First-principles data

## zircon-type ZrSiO4, Cl_i defect
DFT-r2SCAN results
remark: the spin is unsure; a lower state may be missing
local moment on the Cl atom (charge -2, in its PAW sphere): -0.04 μB